Computed values

Zn2Al2Se3Te2 in P-3m1 by r2SCAN+D3(BJ) -> lowest optical phonon at the zone centre (negative if imaginary) -88.63 cm⁻¹
Hg3Se2Te in P3m1, with the lattice vectors of Cd3Se2Te by PET-OMAD-S (machine-learned potential) -> lowest optical phonon at the zone centre (negative if imaginary) 11.40 cm⁻¹